Relaxed structures from a DFT study of the Ti adatom on Si/Ti-terminated C54 TiSi2(100)

They can include metastable forms and reference structures, such as a clean host or a free molecule. Learned potentials proposed many of the starting structures, and made any amorphous part.

A slab (Si128Ti65), relaxed in r2SCAN with the first 72 atoms held:
193
Lattice="5.2986 -17.7573 0 12.2616 11.8382 0 0 0 23" pbc="T T F"
Ti 5.403 -14.798 6.5
Si 9.397 -12.8 6.5
Si 7.54 -10.876 6.5
Ti 5.611 -8.879 6.5
Ti 11.534 -8.879 6.5
Si 3.682 -6.881 6.5
Si 9.605 -6.881 6.5
Si 15.527 -6.881 6.5
Si 1.825 -4.957 6.5
Si 7.747 -4.957 6.5
Si 13.67 -4.957 6.5
Ti 5.819 -2.96 6.5
Ti 11.742 -2.96 6.5
Si 3.89 -0.962 6.5
Si 9.813 -0.962 6.5
Si 15.736 -0.962 6.5
Si 2.033 0.962 6.5
Si 7.956 0.962 6.5
Si 13.878 0.962 6.5
Ti 6.027 2.96 6.5
Ti 11.95 2.96 6.5
Si 10.021 4.957 6.5
Si 8.164 6.881 6.5
Ti 12.158 8.879 6.5
Si 7.435 -13.836 7.695
Ti 5.507 -11.838 7.695
Si 3.578 -9.84 7.695
Si 9.501 -9.84 7.695
Si 7.643 -7.917 7.695
Si 13.566 -7.917 7.695
Ti 5.715 -5.919 7.695
Ti 11.637 -5.919 7.695
Si 3.786 -3.921 7.695
Si 9.709 -3.921 7.695
Si 15.631 -3.921 7.695
Si 1.929 -1.998 7.695
Si 7.851 -1.998 7.695
Si 13.774 -1.998 7.695
Ti 0 0 7.695
Ti 5.923 0 7.695
Ti 11.845 0 7.695
Si 3.994 1.998 7.695
Si 9.917 1.998 7.695
Si 8.06 3.921 7.695
Si 13.982 3.921 7.695
Ti 6.131 5.919 7.695
Ti 12.054 5.919 7.695
Si 10.125 7.917 7.695
Si 6.331 -15.759 8.889
Si 4.474 -13.836 8.889
Ti 8.468 -11.838 8.889
Si 6.539 -9.84 8.889
Si 12.462 -9.84 8.889
Si 4.682 -7.917 8.889
Si 10.605 -7.917 8.889
Ti 2.753 -5.919 8.889
Ti 8.676 -5.919 8.889
Ti 14.599 -5.919 8.889
Si 6.747 -3.921 8.889
Si 12.67 -3.921 8.889
Si 4.89 -1.998 8.889
Si 10.813 -1.998 8.889
Ti 2.961 0 8.889
Ti 8.884 0 8.889
Ti 14.807 0 8.889
Si 6.955 1.998 8.889
Si 12.878 1.998 8.889
Si 5.098 3.921 8.889
Si 11.021 3.921 8.889
Ti 9.092 5.919 8.889
Si 13.086 7.917 8.889
Si 11.229 9.84 8.889
Si 10.511 -10.857 10.043
Si 6.846 -0.995 10.048
Si 6.427 -12.82 10.074
Si 4.596 -10.848 10.062
Ti 2.649 -8.879 10.078
Ti 8.576 -8.89 10.069
Ti 14.489 -8.86 10.065
Si 6.633 -6.897 10.073
Si 12.546 -6.882 10.055
Si 4.806 -4.947 10.067
Si 10.715 -4.927 10.061
Si 16.649 -4.941 10.073
Ti 2.855 -2.974 10.069
Ti 8.783 -2.962 10.082
Ti 14.705 -2.951 10.077
Si 0.915 -0.979 10.073
Si 12.755 -0.978 10.072
Si 5.007 0.963 10.058
Si 10.927 0.979 10.07
Ti 3.074 2.938 10.073
Ti 8.98 2.974 10.071
Si 12.962 4.935 10.071
Si 7.05 4.95 10.051
Si 11.135 6.898 10.075
Ti 5.413 -14.802 11.349
Si 9.412 -12.783 11.26
Si 7.563 -10.908 11.29
Ti 5.616 -8.885 11.344
Ti 11.527 -8.877 11.283
Si 3.691 -6.85 11.282
Si 9.605 -6.865 11.277
Si 15.519 -6.853 11.283
Si 1.812 -4.998 11.288
Si 7.764 -4.974 11.288
Si 13.666 -4.976 11.287
Ti 5.827 -2.961 11.315
Ti 11.732 -2.959 11.348
Si 3.894 -0.951 11.27
Si 9.796 -0.947 11.291
Si 15.761 -0.913 11.282
Si 2.059 0.932 11.296
Si 7.934 0.94 11.261
Si 13.868 0.931 11.281
Ti 6.024 2.964 11.282
Ti 11.942 2.962 11.344
Si 9.993 4.986 11.289
Si 8.15 6.878 11.265
Ti 12.152 8.877 11.342
Si 7.551 -13.883 12.411
Si 7.761 -7.985 12.426
Ti 11.607 -5.866 12.447
Si 3.728 -3.916 12.434
Si 15.559 -3.91 12.444
Si 2.002 -2.028 12.444
Si 13.902 -2.008 12.404
Si 9.803 2.038 12.405
Si 14.049 3.903 12.445
Ti 6.137 5.925 12.45
Si 10.005 7.975 12.42
Ti 5.543 -11.869 12.543
Si 9.526 -9.872 12.485
Si 3.528 -9.84 12.457
Si 13.522 -7.864 12.472
Ti 5.746 -5.977 12.53
Si 9.706 -3.928 12.546
Si 7.856 -1.996 12.513
Ti 5.935 -0.053 12.466
Ti 0.007 -0.001 12.528
Ti 11.81 0.048 12.526
Si 4.04 1.961 12.482
Si 8.025 3.945 12.474
Ti 12.02 5.941 12.547
Ti 8.491 -11.884 13.659
Si 12.459 -9.873 13.658
Si 4.566 -7.88 13.741
Si 10.604 -7.808 13.698
Ti 8.655 -5.952 13.669
Ti 2.753 -5.923 13.686
Ti 14.607 -5.916 13.669
Si 6.891 -4.002 13.657
Si 10.579 -1.877 13.676
Ti 2.993 -0.029 13.673
Ti 14.783 0.003 13.691
Ti 8.844 0.053 13.661
Si 6.9 1.92 13.704
Si 12.964 1.956 13.747
Si 5.148 4 13.735
Si 10.821 4.003 13.74
Ti 9.065 5.949 13.666
Si 11.074 9.908 13.734
Si 6.532 -15.856 13.759
Si 4.364 -13.755 13.791
Si 6.708 -9.957 13.767
Si 4.878 -1.968 13.757
Si 13.198 7.866 13.757
Si 12.671 -4.16 13.98
Si 12.767 -1.485 14.47
Si 6.6 -13.371 14.607
Si 4.515 -10.526 14.636
Si 6.774 -7.457 14.597
Si 4.752 -4.578 14.582
Si 16.594 -4.546 14.595
Si 0.992 -1.369 14.614
Si 10.749 1.513 14.601
Si 13.029 4.548 14.602
Si 10.966 7.431 14.602
Si 10.614 -10.918 14.845
Ti 8.75 -9.005 14.821
Ti 14.311 -8.732 14.811
Ti 2.893 -2.952 14.829
Ti 14.681 -2.989 14.817
Ti 3.294 2.824 14.842
Ti 14.91 2.947 14.845
Ti 8.767 3.077 14.833
Si 12.45 -6.709 14.881
Si 10.674 -4.976 14.944
Ti 8.753 -2.97 14.855
Si 6.814 -1.041 14.862
Si 5.081 0.788 14.964
Si 7.003 5.075 14.983
Ti 6.039 2.924 15.903

A slab (Si128Ti65), relaxed in r2SCAN with the first 72 atoms held:
193
Lattice="5.2986 -17.7573 0 12.2616 11.8382 0 0 0 23" pbc="T T F"
Ti 5.403 -14.798 6.5
Si 9.397 -12.8 6.5
Si 7.54 -10.876 6.5
Ti 5.611 -8.879 6.5
Ti 11.534 -8.879 6.5
Si 3.682 -6.881 6.5
Si 9.605 -6.881 6.5
Si 15.527 -6.881 6.5
Si 1.825 -4.957 6.5
Si 7.747 -4.957 6.5
Si 13.67 -4.957 6.5
Ti 5.819 -2.96 6.5
Ti 11.742 -2.96 6.5
Si 3.89 -0.962 6.5
Si 9.813 -0.962 6.5
Si 15.736 -0.962 6.5
Si 2.033 0.962 6.5
Si 7.956 0.962 6.5
Si 13.878 0.962 6.5
Ti 6.027 2.96 6.5
Ti 11.95 2.96 6.5
Si 10.021 4.957 6.5
Si 8.164 6.881 6.5
Ti 12.158 8.879 6.5
Si 7.435 -13.836 7.695
Ti 5.507 -11.838 7.695
Si 3.578 -9.84 7.695
Si 9.501 -9.84 7.695
Si 7.643 -7.917 7.695
Si 13.566 -7.917 7.695
Ti 5.715 -5.919 7.695
Ti 11.637 -5.919 7.695
Si 3.786 -3.921 7.695
Si 9.709 -3.921 7.695
Si 15.631 -3.921 7.695
Si 1.929 -1.998 7.695
Si 7.851 -1.998 7.695
Si 13.774 -1.998 7.695
Ti 0 0 7.695
Ti 5.923 0 7.695
Ti 11.845 0 7.695
Si 3.994 1.998 7.695
Si 9.917 1.998 7.695
Si 8.06 3.921 7.695
Si 13.982 3.921 7.695
Ti 6.131 5.919 7.695
Ti 12.054 5.919 7.695
Si 10.125 7.917 7.695
Si 6.331 -15.759 8.889
Si 4.474 -13.836 8.889
Ti 8.468 -11.838 8.889
Si 6.539 -9.84 8.889
Si 12.462 -9.84 8.889
Si 4.682 -7.917 8.889
Si 10.605 -7.917 8.889
Ti 2.753 -5.919 8.889
Ti 8.676 -5.919 8.889
Ti 14.599 -5.919 8.889
Si 6.747 -3.921 8.889
Si 12.67 -3.921 8.889
Si 4.89 -1.998 8.889
Si 10.813 -1.998 8.889
Ti 2.961 0 8.889
Ti 8.884 0 8.889
Ti 14.807 0 8.889
Si 6.955 1.998 8.889
Si 12.878 1.998 8.889
Si 5.098 3.921 8.889
Si 11.021 3.921 8.889
Ti 9.092 5.919 8.889
Si 13.086 7.917 8.889
Si 11.229 9.84 8.889
Si 5.012 0.958 10.046
Si 6.42 -12.812 10.071
Si 4.593 -10.861 10.074
Si 10.524 -10.867 10.066
Ti 2.652 -8.868 10.075
Ti 8.584 -8.907 10.084
Ti 14.485 -8.869 10.071
Si 6.64 -6.904 10.077
Si 12.553 -6.899 10.057
Si 4.807 -4.93 10.065
Si 10.719 -4.944 10.054
Si 16.637 -4.944 10.07
Ti 2.859 -2.953 10.081
Ti 8.786 -2.97 10.071
Ti 14.694 -2.942 10.062
Si 0.912 -0.99 10.068
Si 6.846 -0.976 10.079
Si 12.758 -0.963 10.056
Si 10.921 0.99 10.06
Ti 3.055 2.938 10.052
Ti 8.989 2.96 10.081
Si 7.057 4.937 10.061
Si 12.963 4.944 10.073
Si 11.139 6.9 10.071
Si 9.391 -12.777 11.224
Ti 5.388 -14.797 11.325
Si 7.573 -10.918 11.322
Ti 5.632 -8.887 11.349
Ti 11.528 -8.886 11.317
Si 9.612 -6.877 11.279
Si 15.491 -6.85 11.291
Si 3.713 -6.837 11.284
Si 1.829 -4.985 11.28
Si 7.774 -4.984 11.286
Si 13.653 -4.954 11.267
Ti 5.831 -2.96 11.34
Ti 11.735 -2.953 11.29
Si 3.918 -0.934 11.293
Si 9.811 -0.941 11.287
Si 15.721 -0.936 11.279
Si 1.987 0.928 11.264
Si 7.963 0.944 11.296
Si 13.886 0.942 11.287
Ti 6.041 2.931 11.264
Ti 11.957 2.948 11.336
Si 10.022 4.969 11.271
Si 8.139 6.857 11.291
Ti 12.162 8.884 11.348
Si 7.484 -13.857 12.426
Ti 11.642 -5.917 12.437
Si 15.517 -3.867 12.418
Si 7.955 -2.038 12.438
Ti 11.825 0.052 12.44
Si 3.963 1.874 12.361
Si 14.116 3.902 12.412
Si 9.987 8.009 12.403
Ti 5.504 -11.842 12.513
Si 9.547 -9.898 12.541
Si 3.523 -9.83 12.451
Si 7.767 -7.988 12.451
Si 13.533 -7.881 12.501
Ti 5.757 -5.949 12.547
Ti 17.523 -5.903 12.533
Si 3.749 -3.913 12.458
Si 9.735 -3.944 12.488
Si 1.995 -1.996 12.464
Si 13.735 -1.951 12.477
Si 9.914 1.994 12.524
Si 8.073 3.929 12.514
Ti 6.132 5.853 12.531
Ti 12.039 5.968 12.521
Ti 5.947 -0.011 12.588
Si 4.898 3.798 13.318
Si 10.849 3.992 13.631
Ti 9.192 5.965 13.627
Si 6.428 -15.83 13.702
Si 4.338 -13.78 13.718
Ti 8.533 -11.927 13.715
Si 10.578 -7.803 13.711
Ti 2.751 -5.917 13.687
Ti 8.671 -5.932 13.664
Ti 14.572 -5.874 13.667
Si 6.9 -3.986 13.739
Si 12.656 -3.972 13.689
Si 4.812 -1.989 13.732
Si 10.797 -1.848 13.72
Ti 3.01 0 13.721
Ti 8.833 0.014 13.678
Ti 14.828 0.001 13.668
Si 7.01 2.03 13.75
Si 13.239 7.883 13.715
Si 6.745 -9.99 13.793
Si 12.477 -10.023 13.813
Si 4.574 -7.838 13.791
Si 11.062 9.982 13.782
Si 12.883 1.77 13.966
Si 13.005 4.454 14.485
Si 11.033 7.507 14.541
Si 6.477 -13.13 14.64
Si 4.556 -10.48 14.619
Si 6.791 -7.42 14.62
Si 4.732 -4.61 14.648
Si 16.482 -4.421 14.609
Si 7.001 -1.512 14.641
Si 1.008 -1.317 14.636
Ti 8.317 -14.788 14.824
Ti 14.326 -8.75 14.822
Ti 8.966 -3.091 14.82
Ti 14.537 -2.819 14.804
Si 4.945 1.469 14.826
Ti 14.9 2.922 14.824
Ti 8.98 2.984 14.833
Ti 8.751 -8.99 14.85
Si 12.449 -6.844 14.892
Si 10.826 -5.054 14.878
Ti 2.876 -2.956 14.857
Si 12.671 -0.797 14.875
Si 10.883 0.925 14.926
Si 10.569 -11.026 15.005
Si 7.338 5.211 14.98
Ti 5.305 4.131 15.627

A slab (Si128Ti65), relaxed in r2SCAN with the first 72 atoms held:
193
Lattice="5.2986 -17.7573 0 12.2616 11.8382 0 0 0 23" pbc="T T F"
Ti 5.403 -14.798 6.5
Si 9.397 -12.8 6.5
Si 7.54 -10.876 6.5
Ti 5.611 -8.879 6.5
Ti 11.534 -8.879 6.5
Si 3.682 -6.881 6.5
Si 9.605 -6.881 6.5
Si 15.527 -6.881 6.5
Si 1.825 -4.957 6.5
Si 7.747 -4.957 6.5
Si 13.67 -4.957 6.5
Ti 5.819 -2.96 6.5
Ti 11.742 -2.96 6.5
Si 3.89 -0.962 6.5
Si 9.813 -0.962 6.5
Si 15.736 -0.962 6.5
Si 2.033 0.962 6.5
Si 7.956 0.962 6.5
Si 13.878 0.962 6.5
Ti 6.027 2.96 6.5
Ti 11.95 2.96 6.5
Si 10.021 4.957 6.5
Si 8.164 6.881 6.5
Ti 12.158 8.879 6.5
Si 7.435 -13.836 7.695
Ti 5.507 -11.838 7.695
Si 3.578 -9.84 7.695
Si 9.501 -9.84 7.695
Si 7.643 -7.917 7.695
Si 13.566 -7.917 7.695
Ti 5.715 -5.919 7.695
Ti 11.637 -5.919 7.695
Si 3.786 -3.921 7.695
Si 9.709 -3.921 7.695
Si 15.631 -3.921 7.695
Si 1.929 -1.998 7.695
Si 7.851 -1.998 7.695
Si 13.774 -1.998 7.695
Ti 0 0 7.695
Ti 5.923 0 7.695
Ti 11.845 0 7.695
Si 3.994 1.998 7.695
Si 9.917 1.998 7.695
Si 8.06 3.921 7.695
Si 13.982 3.921 7.695
Ti 6.131 5.919 7.695
Ti 12.054 5.919 7.695
Si 10.125 7.917 7.695
Si 6.331 -15.759 8.889
Si 4.474 -13.836 8.889
Ti 8.468 -11.838 8.889
Si 6.539 -9.84 8.889
Si 12.462 -9.84 8.889
Si 4.682 -7.917 8.889
Si 10.605 -7.917 8.889
Ti 2.753 -5.919 8.889
Ti 8.676 -5.919 8.889
Ti 14.599 -5.919 8.889
Si 6.747 -3.921 8.889
Si 12.67 -3.921 8.889
Si 4.89 -1.998 8.889
Si 10.813 -1.998 8.889
Ti 2.961 0 8.889
Ti 8.884 0 8.889
Ti 14.807 0 8.889
Si 6.955 1.998 8.889
Si 12.878 1.998 8.889
Si 5.098 3.921 8.889
Si 11.021 3.921 8.889
Ti 9.092 5.919 8.889
Si 13.086 7.917 8.889
Si 11.229 9.84 8.889
Si 6.42 -12.801 10.049
Si 6.633 -6.903 10.044
Ti 8.357 -14.787 10.073
Si 4.586 -10.871 10.053
Si 10.519 -10.855 10.076
Ti 2.656 -8.891 10.06
Ti 8.572 -8.874 10.065
Si 12.549 -6.884 10.066
Si 4.801 -4.932 10.051
Si 10.724 -4.946 10.066
Si 16.641 -4.936 10.08
Ti 2.857 -2.962 10.087
Ti 8.778 -2.951 10.071
Ti 14.698 -2.959 10.077
Si 0.907 -0.993 10.079
Si 6.83 -0.963 10.072
Si 12.765 -0.972 10.065
Si 5.002 0.985 10.067
Si 10.933 0.992 10.053
Ti 8.993 2.957 10.075
Si 7.042 4.925 10.064
Si 12.978 4.936 10.064
Si 11.144 6.885 10.069
Ti 9.197 8.879 10.075
Ti 5.381 -14.77 11.308
Si 9.404 -12.769 11.284
Si 7.542 -10.888 11.273
Ti 5.626 -8.881 11.287
Ti 11.54 -8.875 11.346
Si 3.706 -6.864 11.263
Si 9.597 -6.862 11.269
Si 15.59 -6.873 11.325
Si 1.848 -4.99 11.273
Si 7.738 -4.994 11.268
Si 13.682 -4.969 11.295
Ti 5.816 -2.965 11.331
Ti 11.739 -2.953 11.328
Si 15.726 -0.952 11.278
Si 3.877 -0.932 11.286
Si 9.822 -0.91 11.281
Si 1.972 0.942 11.287
Si 7.945 0.949 11.272
Si 13.899 0.951 11.295
Ti 11.95 2.954 11.329
Si 10.034 4.972 11.28
Si 8.145 6.838 11.283
Ti 12.168 8.847 11.33
Ti 6.016 2.962 11.352
Ti 5.518 -11.83 12.424
Si 9.408 -9.796 12.418
Si 13.663 -7.881 12.41
Ti 5.719 -5.915 12.448
Si 9.559 -3.901 12.394
Si 7.977 -1.988 12.392
Si 3.868 2.053 12.421
Si 14.159 3.842 12.377
Si 8.13 3.895 12.43
Si 9.98 7.944 12.403
Si 7.425 -13.771 12.46
Si 3.61 -9.873 12.458
Si 7.625 -7.882 12.479
Ti 11.631 -5.913 12.505
Si 3.824 -3.996 12.498
Si 15.62 -3.864 12.538
Si 1.941 -2.026 12.478
Si 13.752 -1.946 12.485
Ti 11.848 0.012 12.46
Ti 5.887 0.055 12.531
Si 9.929 1.966 12.499
Ti 12.095 5.858 12.499
Ti 11.427 -11.821 12.578
Ti 12.256 11.788 12.659
Si 6.309 -15.686 13.558
Si 12.872 -3.968 13.649
Si 4.674 -1.913 13.599
Ti 14.829 0.011 13.645
Si 4.419 -13.691 13.737
Ti 8.478 -11.806 13.686
Si 6.575 -9.915 13.673
Si 10.468 -7.856 13.715
Si 4.677 -7.812 13.73
Ti 2.73 -5.984 13.651
Ti 8.716 -5.916 13.664
Ti 14.606 -5.887 13.679
Ti 2.923 0.038 13.678
Ti 8.8 0.026 13.674
Si 7.042 1.989 13.73
Si 10.853 3.977 13.668
Ti 9.09 5.903 13.689
Si 13.301 7.819 13.661
Si 12.652 -9.864 13.77
Si 4.946 3.985 13.762
Si 6.728 -4.192 14.008
Si 10.763 -1.666 14.014
Si 12.922 1.712 13.986
Si 11.124 7.387 14.403
Si 10.71 -4.377 14.455
Si 6.818 -1.5 14.454
Si 13.066 4.255 14.467
Si 10.396 -10.31 14.6
Si 12.643 -7.264 14.558
Si 4.82 1.5 14.612
Si 7.177 4.464 14.638
Ti 14.669 -8.699 14.732
Ti 8.176 -14.696 14.843
Ti 2.808 -9.052 14.783
Ti 8.426 -8.755 14.808
Ti 3.027 -3.188 14.841
Ti 8.758 -2.948 14.769
Ti 14.653 -2.778 14.818
Si 1.171 -1.521 14.774
Ti 9.076 2.825 14.844
Si 6.327 -12.75 14.901
Si 4.719 -10.936 14.854
Si 6.61 -6.806 14.884
Si 12.764 -0.795 14.945
Si 10.896 0.835 14.948
Si 4.799 -5.224 14.975
Si 16.439 -4.559 15.003
Si 16.513 -6.913 15.149
Ti 1.18 0.798 15.649

A slab (Si128Ti65), relaxed in r2SCAN with the first 72 atoms held:
193
Lattice="5.2986 -17.7573 0 12.2616 11.8382 0 0 0 23" pbc="T T F"
Ti 5.403 -14.798 6.5
Si 9.397 -12.8 6.5
Si 7.54 -10.876 6.5
Ti 5.611 -8.879 6.5
Ti 11.534 -8.879 6.5
Si 3.682 -6.881 6.5
Si 9.605 -6.881 6.5
Si 15.527 -6.881 6.5
Si 1.825 -4.957 6.5
Si 7.747 -4.957 6.5
Si 13.67 -4.957 6.5
Ti 5.819 -2.96 6.5
Ti 11.742 -2.96 6.5
Si 3.89 -0.962 6.5
Si 9.813 -0.962 6.5
Si 15.736 -0.962 6.5
Si 2.033 0.962 6.5
Si 7.956 0.962 6.5
Si 13.878 0.962 6.5
Ti 6.027 2.96 6.5
Ti 11.95 2.96 6.5
Si 10.021 4.957 6.5
Si 8.164 6.881 6.5
Ti 12.158 8.879 6.5
Si 7.435 -13.836 7.695
Ti 5.507 -11.838 7.695
Si 3.578 -9.84 7.695
Si 9.501 -9.84 7.695
Si 7.643 -7.917 7.695
Si 13.566 -7.917 7.695
Ti 5.715 -5.919 7.695
Ti 11.637 -5.919 7.695
Si 3.786 -3.921 7.695
Si 9.709 -3.921 7.695
Si 15.631 -3.921 7.695
Si 1.929 -1.998 7.695
Si 7.851 -1.998 7.695
Si 13.774 -1.998 7.695
Ti 0 0 7.695
Ti 5.923 0 7.695
Ti 11.845 0 7.695
Si 3.994 1.998 7.695
Si 9.917 1.998 7.695
Si 8.06 3.921 7.695
Si 13.982 3.921 7.695
Ti 6.131 5.919 7.695
Ti 12.054 5.919 7.695
Si 10.125 7.917 7.695
Si 6.331 -15.759 8.889
Si 4.474 -13.836 8.889
Ti 8.468 -11.838 8.889
Si 6.539 -9.84 8.889
Si 12.462 -9.84 8.889
Si 4.682 -7.917 8.889
Si 10.605 -7.917 8.889
Ti 2.753 -5.919 8.889
Ti 8.676 -5.919 8.889
Ti 14.599 -5.919 8.889
Si 6.747 -3.921 8.889
Si 12.67 -3.921 8.889
Si 4.89 -1.998 8.889
Si 10.813 -1.998 8.889
Ti 2.961 0 8.889
Ti 8.884 0 8.889
Ti 14.807 0 8.889
Si 6.955 1.998 8.889
Si 12.878 1.998 8.889
Si 5.098 3.921 8.889
Si 11.021 3.921 8.889
Ti 9.092 5.919 8.889
Si 13.086 7.917 8.889
Si 11.229 9.84 8.889
Ti 8.351 -14.808 10.046
Si 5.011 0.953 10.048
Si 7.05 4.932 10.046
Si 6.419 -12.798 10.06
Si 10.521 -10.861 10.066
Si 4.592 -10.848 10.06
Ti 2.656 -8.882 10.081
Ti 8.583 -8.895 10.083
Ti 14.484 -8.876 10.068
Si 6.635 -6.898 10.078
Si 12.553 -6.886 10.064
Si 16.64 -4.953 10.06
Si 4.806 -4.937 10.069
Si 10.722 -4.922 10.057
Ti 2.851 -2.955 10.084
Ti 8.79 -2.961 10.086
Ti 14.705 -2.962 10.065
Si 0.918 -0.998 10.057
Si 6.841 -0.989 10.068
Si 12.761 -0.97 10.079
Si 10.931 0.983 10.069
Ti 8.984 2.963 10.073
Si 12.965 4.933 10.067
Si 11.14 6.9 10.073
Si 9.38 -12.761 11.21
Si 10.035 4.988 11.25
Ti 5.405 -14.796 11.296
Si 7.574 -10.899 11.332
Ti 5.625 -8.894 11.346
Ti 11.529 -8.884 11.317
Si 3.71 -6.868 11.285
Si 9.617 -6.851 11.277
Si 15.504 -6.876 11.296
Si 1.817 -4.983 11.278
Si 7.756 -4.98 11.28
Si 13.685 -4.958 11.295
Ti 5.826 -2.958 11.342
Si 3.9 -0.95 11.287
Si 9.82 -0.928 11.294
Si 15.748 -0.931 11.271
Si 1.988 0.945 11.253
Si 7.922 0.936 11.284
Si 13.889 0.933 11.284
Ti 6.027 2.938 11.258
Ti 11.954 2.953 11.343
Si 8.129 6.831 11.28
Ti 11.737 -2.956 11.351
Ti 12.157 8.881 11.351
Si 3.949 1.857 12.321
Si 7.438 -13.812 12.431
Si 7.826 -7.988 12.404
Ti 11.633 -5.888 12.448
Si 3.714 -3.889 12.43
Si 13.948 -2.058 12.387
Si 9.808 2.046 12.412
Si 14.075 3.873 12.435
Si 8.083 3.962 12.447
Si 9.916 8.007 12.373
Ti 12.258 11.804 12.435
Ti 5.5 -11.822 12.45
Si 3.598 -9.882 12.517
Si 9.538 -9.9 12.527
Si 13.54 -7.87 12.48
Ti 5.719 -5.916 12.545
Si 9.72 -3.947 12.528
Si 15.654 -3.949 12.475
Si 1.919 -1.955 12.518
Si 7.924 -2.014 12.451
Ti 11.832 0.029 12.542
Ti 12.075 5.9 12.53
Ti 5.929 0.014 12.598
Ti 6.131 5.845 12.56
Si 4.79 3.808 13.275
Ti 9.229 5.951 13.635
Si 13.311 7.837 13.649
Si 6.384 -15.952 13.703
Si 4.473 -13.735 13.743
Ti 8.532 -11.915 13.716
Si 4.519 -7.856 13.689
Ti 2.771 -5.93 13.67
Ti 8.607 -5.927 13.668
Ti 14.595 -5.91 13.656
Si 6.854 -3.949 13.718
Si 4.804 -1.983 13.737
Si 10.598 -1.873 13.692
Ti 3.043 -0.01 13.706
Ti 14.762 -0.024 13.676
Ti 8.816 0.064 13.685
Si 10.92 3.955 13.711
Si 12.495 -9.99 13.79
Si 10.559 -7.73 13.763
Si 12.978 1.944 13.758
Si 6.923 2.081 13.784
Si 6.634 -10.156 13.997
Si 12.676 -4.209 14.042
Si 11.212 10.162 14.048
Si 11.108 7.607 14.399
Si 6.722 -7.55 14.481
Si 12.826 -1.629 14.452
Si 4.66 -4.468 14.631
Si 10.724 1.531 14.614
Si 13.121 4.465 14.617
Si 6.986 -1.454 14.669
Ti 8.139 -14.626 14.823
Ti 8.73 -9.01 14.813
Ti 14.38 -8.742 14.785
Ti 14.828 -3.099 14.783
Si 4.808 1.599 14.804
Ti 8.804 3.235 14.806
Si 6.342 -12.634 14.915
Si 4.593 -10.955 14.937
Ti 2.745 -9.021 14.855
Si 12.499 -6.804 14.885
Si 16.706 -5.022 14.865
Ti 8.875 -3.107 14.864
Ti 2.77 -2.813 14.86
Si 10.561 -10.992 15
Si 10.693 -5.151 14.964
Si 0.94 -0.766 14.963
Si 7.354 5.48 15.143
Ti 5.347 4.148 15.537
